DFT results

[r2SCAN shifted to the HSE06 gap] CmZnSbO (P4/nmm): theoretical absorption threshold measured from the band-gap energy = 0.98 eV, direct absorption onset at α = 10 μm⁻¹ = 2.27 eV, α_direct at λ = 589 nm = 8.5 per μm, ideal solar cell efficiency for a 0.5 μm thick absorber with direct absorption only = 12.6 %
[r2SCAN+U+rVV10] thallium vanadium chloride (Tl4VCl7) (C2/m): DOS-weighted average of E − E_VBM over occupied Cl 3p states = -2.41 eV
[r2SCAN+U] sodium indium neptunium bromide (NaInNpBr6) (P-31c): average net Bader charge per Na atom = 0.88 e, average net Bader charge per In atom = 0.81 e, average net Bader charge per Np atom = 2.17 e, average net Bader charge per Br atom = -0.64 e
[DFT-r2SCAN] Y12Fe6Sn (Im-3): second-order elastic constant C11 = 84.6 GPa, second-order elastic constant C12 = 40.1 GPa, second-order elastic constant C44 = 29.9 GPa
[DFT-r2SCAN] intermetallic ScPtZn2 (Pmmn): ratio of absorption cross-section to particle volume for a small sphere suspended in water at wavelengths of 400 to 700 nm = 14 μm²/μm³, ratio of absorption cross-section to particle volume for a small sphere suspended in water at wavelengths of 700 to 1350 nm = 5.2 μm²/μm³
[DFT-r2SCAN] KNaMoO2F4 (P4/nmm): magnitude of the Na quadrupole coupling constant = 2.69 MHz, frequency of the uppermost Na NQR line = 1.34 MHz, electric field gradient Vzz at Mo = -51.2 ×10²¹ V/m², (Vxx − Vyy)/Vzz at the Mo site = 0.00, magnitude of the Mo quadrupole coupling constant = 27.2 MHz, frequency of the uppermost Mo NQR line = 8.17 MHz
[r2SCAN+rVV10] Y3TeSe2 (P-3m1): Y–Se nearest-neighbor distance = 2.85 Å, Y–Te nearest-neighbor distance = 3.09 Å
[DFT-r2SCAN] intermetallic CaTiNi2 (P4/mmm): ratio of absorption cross-section to particle volume for a small sphere suspended in water at wavelengths of 400 to 700 nm = 18 μm²/μm³, ratio of absorption cross-section to particle volume for a small sphere suspended in water at wavelengths of 700 to 1350 nm = 6.0 μm²/μm³
[r2SCAN+U] yttrium tungsten oxide (YWO4) (Cmmm): ρ = 7.13 g/cc
[DFT-r2SCAN] strontium niobium oxide (SrNb5O8) (P4/m): average net Bader charge per Sr atom = 1.69 e, average net Bader charge per Nb atom = 1.74 e, average net Bader charge per O atom = -1.30 e
[DFT-r2SCAN] intermetallic TiNb2Au (P4/mmm): resistivity–mean free path product along the worst axis = 12.2 ×10⁻¹⁶ Ω m²
[DFT-r2SCAN] CaPb2(BO3)2 (C2/m): theoretical Eg^dir (with SOC) = 2.81 eV
[r2SCAN shifted to the HSE06 gap] cesium sodium cobalt hydride (Cs2NaCoH6) (P-3m1): n∞ = 1.68, ε∞ = 2.81, index of refraction at 589 nm = 1.71, optical anisotropy Δn in the long-wavelength limit = 0.019, birefringence value (Δn) at λ = 589 nm = 0.020, Abbe number = 31
[DFT-r2SCAN] Mg2NiRh2PdZn2 (P-4m2): electric field gradient Vzz at Mg = -0.10 ×10²¹ V/m², (Vxx − Vyy)/Vzz at the Mg site = 0.96, magnitude of the Mg quadrupole coupling constant = 0.493 MHz, frequency of the uppermost Mg NQR line = 0.131 MHz, electric field gradient Vzz at Ni = -0.29 ×10²¹ V/m², (Vxx − Vyy)/Vzz at the Ni site = 0.00
[DFT-r2SCAN] Ba2Sr13 (P-1): shear modulus = 5.8 GPa, modulus of elasticity = 14.8 GPa, Poisson ratio = 0.28, ρ = 2.76 g/cc, bulk modulus = 11.0 GPa, universal elastic anisotropy (AU) = 6.0
[DFT-r2SCAN] intermetallic LaCu4Ga (Cmmm): E_f = -0.27 eV per atom